Computed values

Calculations on the reaction MoCl5 → MoCl4* + Cl* at a full inhibitor layer of bis(dimethylamino)dimethylsilane (bound by SiMe2(NMe2)2 → SiC6H17N2* + ½ H2; 1.9 per nm²), less one molecule per cell, on clean Ru(0001) (cell footprint 1.57 nm²) with rev-vdW-DF2//r2SCAN+rVV10 (remark: not checked against measurements) yield an apparent barrier (transition state vs. separated reactants) of -5.25 eV, an activation energy from the adsorbed state of 0.11 eV, a TS energy on the inhibited surface relative to that on the uninhibited surface, each at its best site of -0.17 eV and a reaction energy from the separated reactants to the adsorbed products of -5.57 eV.
Calculations on an F atom (bonded to C; one of 2 alike) of intact adsorbed CF2 on clean surface of InGaZnO₄ in the amorphous phase (areal coverage of 0.86 per square nanometer) with r2SCAN+rVV10 (remark: one small patch, and a learned potential made the glass; at best metastable, as a reacted form is lower; a bond of the surface opens) yield a r(F-C) of 1.41 Å and a z − z(top heavy atom of the adsorbate-free surface) of -0.4 Å.
Calculations on the reaction EtOH → OEt* + H* (by O-H scission; EtOH = ethanol) on amorphous HfO2 with 6.7 OH per nm² (1.19 nm² cell) with HSE06-D3(BJ)//r2SCAN+rVV10 (remark: not checked against measurements; one patch of a glass that a learned potential made) yield a reaction energy from the separated reactants to the adsorbed products of -0.97 eV.
Calculations on a Ga atom (neighbours O at 1.79, 1.82, 1.89 and 1.90 Å; nearest metal Ga at 2.89 Å; 4.72 Å from the defect) at an O vacancy (charge +1; the missing O was bonded to 3 Ga; nearest metals Ga at 1.6 Å, Ga at 2.7 Å, Ga at 2.8 Å, Ga at 3.1 Å and Ga at 3.4 Å) in amorphous Ga-Zn-O with Ga:Zn = 5:1 with HSE06 on r2SCAN geometries (remark: a learned potential made the glass; this form is never the stable one in HSE06) yield a s-projected atomic spin population (PAW sphere) of 0.001 electrons, a p spin population ρ_p inside the atom's PAW sphere of 0.001 electrons and a d component of the site-projected spin magnetisation (PAW sphere) of 0.000 electrons.
With r2SCAN+rVV10, we obtain for the band of the antisymmetric Si-H stretch of SiH3 bonded to Ge (2 modes per cell) at the reacting site after the step SiH4(g) → SiH3* + H* (at the two atoms of one dimer (bare Ge and bare Ge)) on otherwise hydrogen-saturated 2×1 silicon (001) surface (cell covering 2.4 square nanometres) (remark: the product may have lower forms) a mean internuclear distance r of the bonds taking part in the stretch of 1.484 Å and a Cartesian force constant of the bonded pair projected onto the bond axis of 16.7 eV/Å².
With CCSD(T)//ωB97X-D3(BJ), we obtain for dissociative ionization of gaseous AlCl₂Br into AlClBr + Cl⁺ + 2 e⁻ by electron impact (remark: not checked against measurements) a thermochemical threshold at 0 K of 17.83 eV.
Calculations on the elementary step CN_ads → C_ads + N_ads at the Si-terminated NiSi₂(111) surface with RPBE//rev-vdW-DF2 (remark: not checked against measurements) yield a ΔE_rxn (species adsorbed separately) of 2.20 eV.
With HSE06 on r2SCAN geometries, we obtain for an O atom (bonded to 1 Ga and 2 Zn; 2.99 Å from the defect) at an O vacancy (charge 0; the missing O was bonded to 1 Ga and 3 Zn; nearest metals Ga at 1.6 Å, Zn at 1.6 Å, Zn at 1.9 Å, Zn at 2.5 Å and Zn at 3.3 Å) in amorphous mixed oxide of indium, gallium and zinc in the atomic proportions 1:3:6 (remark: such values missed their lab check; a learned potential made the glass) a NQCC C_Q for ¹⁷O of 5.74 MHz.
Calculations on CaZn₂Ge₂ [No. 139] (r2SCAN lattice parameters and atomic positions) with HSE06 + Boltzmann transport with a constant mean free path (remark: the same calculation in r2SCAN missed its lab check; a component's sign depends on the scattering that is assumed) yield an ordinary Hall coefficient R_0 at 295 K in a weak field parallel to a (negative for electron-like carriers) of 1.07 ×10⁻¹⁰ m³/C, an initial slope dρ_H/dB of the ordinary Hall resistivity at 295 K for B ∥ c (negative if electron-like) of -1.27 ×10⁻¹⁰ m³/C and an ordinary Hall effect (OHE) coefficient averaged over orientations at 295 K (weak field, negative for electrons) of 0.288 ×10⁻¹⁰ m³/C.
Calculations on a Sn atom occupying a Pb lattice site in tetragonal perovskite lead titanate with HSE06 yield a nearest-neighbour Sn–O distance, charge state +2 of 2.15 Å and a Sn off-site displacement, q = +2 of 0.26 Å.
With r2SCAN+rVV10, we obtain for the band of the antisymmetric C-H stretch of CH3 bonded to C (2 modes per cell) at the reacting site after the step O-H* + Si(nPr)(OMe)3 → O-Si(nPr)(OMe)2* + MeOH on α-cristobalite SiO₂(101) surface with 4.9 single silanol groups per nm² (cell covering 1.6 square nanometres) (remark: the product may have lower forms) a mean internuclear distance r of the bonds taking part in the stretch of 1.094 Å and a Cartesian force constant of the bonded pair projected onto the bond axis of 29.6 eV/Å².
Calculations on the reaction SiH2I2 → SiH2I* + I* on amorphous Si₃N₄, surface groups: 4.3 NH₂/nm² + 4.3 NH/nm² (surface cell area 1.16 nm², p = 10 Pa) with transition-state theory on HSE06-D3(BJ)//r2SCAN+rVV10 (remark: r2SCAN+rVV10 missed its lab check on sticking probabilities; its edge-sharing tetrahedra may be unusually reactive; one patch of a glass that a learned potential made; the adsorbed molecule has a nearly broken bond; the slab has a lower form; with estimated vibrations) yield a log10[k(250 °C)/s⁻¹] for the adsorbed precursor state reacting of 2.1.